Cs₆OTe₂ (#147), iodine replacing tellurium, site fraction 1/6; r2SCAN; length of lattice vector a 8.226 Å; c 6.820 Å; average distance from the impurity site to the 12 nearest atoms 4.209 Å; per-atom volume change ΔV/V0 2.702 %